First-principles data

Ta₃V₂Re₆Si (Cmmm); r²SCAN; mean atomic volume: 15.0 Å³/atom
ZnGa₂Se₂S₂ (P4̄2m); MS1; calculated electronic band gap: 1.83 eV
AgInSe2 (R3m); GGA-PBEsol; density of states within about 0.2 eV of the Fermi energy: 0.181 states/eV per atom; Fermi velocity averaged over the Fermi surface: 2.845 10⁵ m/s
LaZrGe (I4/mmm), neutral zirconium vacancy, 30 atoms per supercell, pure elements as reference; PET-OMAD-S (machine-learned potential); formation enthalpy: 1.68 eV
KLiS (P6₃/mmc), (112̄0) surface, d_slab = 4.2 Å; r²SCAN; IP: 3.72 eV
BaEuH₂Cl₂ (Imma); PBEsol+SOC; maximum spin magnetic moment on a single atom: 6.615 μ_B; maximum on-site orbital magnetic moment (absolute value): 0.090 μ_B; mixing enthalpy with respect to P4/nmm EuHCl and P4/nmm BaHCl: 26.63 meV/atom
GaAl₂C (P6₃/mmc), cadmium on the aluminum site, 1 of 36 replaced; r2SCAN+D3(BJ); density of states within about 0.4 eV of the Fermi energy: 0.240 states/eV per atom
Ti₂MnFe (P4/mmm), (110) surface, d_slab = 8.3 Å; GGA-PBEsol; specific surface energy: 2.82 J/m²
Y₈SiSe₃S₄ (R3̄m); HSE06; density of states within about 0.4 eV of the Fermi energy: 0.314 states/eV per atom
ordered Ge₂.₅Si₁.₅C (Imm2), (100) surface, d_slab = 5.4 Å; GGA-PBEsol (remark: doubtful: the cells may differ in a second way, such as a distortion that only some of them made, so their differences needn't come from the stated change); E_vac − E_F: 4.75 eV
TiMn₂S₆ (P3̄m1), phosphorus on the sulfur site (site 2 of 3), 1 of 24 replaced; LDA; density of states within about 0.4 eV of the Fermi energy: 0.442 states/eV per atom; near-E_F spin polarization: -22.63 %; net spin magnetization integrated over the cell: 22.18 μ_B; maximum spin magnetic moment on a single atom: 2.899 μ_B
TaW₆ (R3̄), (101̄0) surface, d_slab = 10.3 Å; BEEF-vdW; E_vac − E_F: 4.74 eV